Simulation summary

When a Bi-on-Sb substitution in hexagonal Ca5Sb3 (P63/mcm) (1-in-12 replacement) is calculated with LDA, the N(E) within ~0.4 eV of EF is 0.338 states/eV per atom.
We ran HSE12s on a Ga-on-Zn substitution (site 1 of 2) in triclinic Au10Zn2Bi (P-1) (1-in-4 replacement) and found that its N(E) within ~0.4 eV of EF is 0.267 states/eV per atom.
When rhombohedral Ta3CSe3 (R-3) is calculated with vdW-DF3-opt2, the N(E) within ~0.4 eV of EF is 0.408 states/eV per atom.
When a neutral Cu vacancy (next to 4 Ag and 7 Cu) in Ag2Cu7 (C2/m) (27-atom cell) is calculated with PBEsol, the N(E) within ~0.4 eV of EF is 0.300 states/eV per atom.
We ran HSE06 on a neutral H interstitial in Ta2WMoP4 (P-6m2) (32-atom cell) and found that its N(E) within ~0.4 eV of EF is 0.354 states/eV per atom.
We ran HSEsol on an In-on-Mg substitution in rhombohedral MgAg4Al2 (R-3m) (1-in-4 replacement) and found that its N(E) within ~0.4 eV of EF is 0.237 states/eV per atom.
When N substituting for C in MgHf2C (R-3m) (1 in 13) is calculated with HSE06, the N(E) within ~0.4 eV of EF is 0.351 states/eV per atom.
When In substituting for Zn in MgZnSn (Cmc21) (1 in 8) is calculated with r2SCAN, the N(E) within ~0.4 eV of EF is 0.263 states/eV per atom.
We ran r2SCAN+D3(BJ) on a Pb-on-Hf substitution in CdI2-type hafnium ditelluride (1-in-9 replacement) and found that its N(E) within ~0.4 eV of EF is 0.304 states/eV per atom.
We ran vdW-DF-C09 on monoclinic In2Ga2STe3 (Cm) and found that its N(E) within ~0.4 eV of EF is 0.385 states/eV per atom.
When a Mg-on-Al substitution in orthorhombic Ga2AlN2As (Imm2) (1-in-5 replacement) is calculated with PBEsol (remark: doubtful: this method may have relaxed the cell to another structure than the given one), the N(E) within ~0.4 eV of EF is 0.119 states/eV per atom.
When a Sb-on-Ti substitution in orthorhombic ZrTi2N4 (Cmcm) (dopant: Sb, 12.5%) is calculated with r2SCAN, the N(E) within ~0.4 eV of EF is 0.074 states/eV per atom.
When an As-on-Ge substitution (4-fold site) in orthorhombic Ca2CuZn4Ge3 (C222) (1-in-9 replacement) is calculated with PBEsol, the N(E) within ~0.4 eV of EF is 0.262 states/eV per atom.
We ran LDA on a neutral vanadium vacancy defect (next to 12 V and 2 Zn) in tetragonal V8Zn (I4/mmm) (27-atom supercell) and found that its N(E) within ~0.4 eV of EF is 1.329 states/eV per atom.
When a Ge-on-B substitution in rhombohedral SrInB2O6 (R-3) (1-in-8 replacement) is calculated with r2SCAN+SOC, the N(E) within ~0.4 eV of EF is 0.435 states/eV per atom.
We ran r2SCAN on a neutral N vacancy defect (6-fold site) in monoclinic Zr4N5 (C2/m) (27-atom supercell) and found that its N(E) within ~0.4 eV of EF is 0.270 states/eV per atom.
When neutral Ga on the Y site in trigonal Mg3Y3Cu2Ga (P31m) (27-atom supercell) is calculated with r2SCAN, the N(E) within ~0.4 eV of EF is 0.617 states/eV per atom.
When L12 Pt3Ag is calculated with optB88-vdW, the N(E) within ~0.4 eV of EF is 0.922 states/eV per atom.
When rhombohedral BaPtZnIn (R3m) is calculated with PBEsol, the N(E) within ~0.4 eV of EF is 0.540 states/eV per atom.
We ran r2SCAN+D3(BJ)-ATM on monoclinic La2YAg (C2/m) and found that its N(E) within ~0.4 eV of EF is 1.095 states/eV per atom.
When a neutral Ni vacancy defect (site 1 of 3) in tetragonal Ca2Ni4CuGe3 (P-4m2) (30-atom supercell) is calculated with r2SCAN, the N(E) within ~0.4 eV of EF is 0.582 states/eV per atom.
We ran r2SCAN+rVV10 on a neutral Zr vacancy defect in cubic FeZrF6 (32-atom supercell) (remark: doubtful: the run may have ended in a false, metastable or unconverged electronic or spin state) and found that its N(E) within ~0.4 eV of EF is 0.246 states/eV per atom and its spin polarization near the Fermi level is -6.30 %.
We ran PBEsol on TiMn4Ga (F-43m) and found that its N(E) within ~0.4 eV of EF is 1.265 states/eV per atom.
We ran r2SCAN+SOC on Rh substituting for Ti in C54 TiSi2 (Fddd) (12.5% Rh) and found that its N(E) within ~0.4 eV of EF is 0.371 states/eV per atom.
When a Pb-on-Si substitution in CsCl-type iron monosilicide (1-in-16 replacement) is calculated with WC (remark: doubtful: the average over energy may be far from the value at the Fermi level itself, and can even change the other way), the N(E) within ~0.4 eV of EF is 0.550 states/eV per atom.
We ran N12 on tetragonal BaCaMn2O5 (P4/mmm) (remark: not the ground state) and found that its N(E) within ~0.4 eV of EF is 0.355 states/eV per atom, its spin polarization near the Fermi level is 1.36 % and its maximum local spin moment is 3.310 μ_B.
We ran r2SCAN+D3(BJ) on a Sb-on-Mo substitution (site 2 of 2) in orthorhombic WTiMo2S8 (Pmm2) (1-in-4 replacement) and found that its N(E) within ~0.4 eV of EF is 0.251 states/eV per atom.
We ran r2SCAN on a neutral N vacancy defect (next to 5 Al and 1 Ti) in tetragonal TiAl3N4 (I4/mmm) (40-atom supercell) and found that its N(E) within ~0.4 eV of EF is 0.261 states/eV per atom.
When a neutral Ag vacancy defect in monoclinic IrAg2Zn5 (C2/m) (32-atom supercell) is calculated with PBEsol, the N(E) within ~0.4 eV of EF is 0.310 states/eV per atom.
We ran HSE06 on a Ge-on-Pd substitution in tetragonal TiPd2 (I4/mmm) (1-in-18 replacement) and found that its N(E) within ~0.4 eV of EF is 0.354 states/eV per atom.
When a Co-on-Ir substitution in cubic MgNbIrNi (F-43m) (1-in-8 replacement) is calculated with PBEsol, the N(E) within ~0.4 eV of EF is 0.868 states/eV per atom.
When neutral interstitial Ga in hexagonal HfCo2Ga (P63/mmc) (32-atom supercell) is calculated with r2SCAN (remark: doubtful: the cells may be in different spin or electronic states, so their differences needn't come from the stated change), the N(E) within ~0.4 eV of EF is 0.573 states/eV per atom and the net spin magnetization integrated over the cell is 9.548 μ_B.